Simulation summary

Calculations on Eu2CoAl4Si2 (space group I4/mmm) with DFT-r2SCAN yield a magnetic moment of 0.00 Bohr magnetons per atom.
With DFT-r2SCAN, we obtain for Ag3AuO2 (space group R-3m) a magnetic moment of 0.00 Bohr magnetons per atom.
Calculations on Ga₂SiTe (space group I4̄2d) with optB86b-vdW yield a magnetic moment of 0.00 Bohr magnetons per atom.
Calculations on InGeSe (space group R3̄m) with DFT-r2SCAN yield a magnetic moment of 0.00 Bohr magnetons per atom.